First-principles data

According to DFT-PBE, B1 KBr has a static dielectric constant of 5.7. Experiment gives it a static permittivity of 4.9 (B1, 100 Hz to 10 GHz).
According to DFT-PBEsol, rutile HfO2 (+3% uniaxial strain along [110], other dimensions held) has a static dielectric constant of 32.8. In the lab, unstrained HfO2 (phase not stated) shows a static permittivity of 25 (298 K).
At the DFT-PBEsol level, monoclinic AlInSc2N4 [P2/m] shows a static dielectric constant of 50.7.
According to DFT-PBE, orthorhombic Li3NaH4 [Pmmm] (-0.75% biaxial strain in the (100) plane) has a static dielectric constant of 37.5.
According to PBE+D3(BJ), rock-salt AgCl [Fm-3m] has a static dielectric constant of 11.8. Experiment gives AgCl (Fm-3m) a static permittivity of 12.3 (cerargyrite).
At the DFT-PBE level, double perovskite NbScBa2O6 [Fm-3m] shows a static dielectric constant of 64.9. Experimentally, NbScBa2O6 (phase not stated) has a static permittivity of 35.7 (ceramic, microwave).
At the DFT (LDA) level, trigonal ZnMgO2 [P3m1] (+1.5% biaxial strain in the (0001) plane, other dimensions held) shows a static dielectric constant of 7.7.
At the DFT-PBEsol level, layered α-AlLiO2 (-1.2% biaxial strain in the (0001) plane) shows a static dielectric constant of 10.6.
According to DFT-r2SCAN, anatase-type ZrO2 has a static dielectric constant of 15.2. Experiment gives ZrO2 (phase not stated) a static permittivity of 25.
At the DFT-PBEsol level, trigonal AlGaScN3 [P3m1] shows a static dielectric constant of 38.2.
According to DFT-PBEsol, wurtzite AlN [P63mc] (+2.25% shear strain between [0001] and [1-100]) has a static dielectric constant of 8.6. In the lab, unstrained AlN (P63mc) shows a static permittivity of 9 (approximate).
According to DFT-PBEsol, 2H delafossite InCuO2 (remark: doubtful) has a static dielectric constant of 8.7.